HfTiO4 (P-4m2) | GGA-PBE (remark: without LO-TO splitting) | highest zone-center phonon: 680 cm⁻¹
AlB2-type YB2, -3% strain applied along the [11-20] axis | r²SCAN (remark: without LO-TO splitting) | highest zone-center phonon: 676 cm⁻¹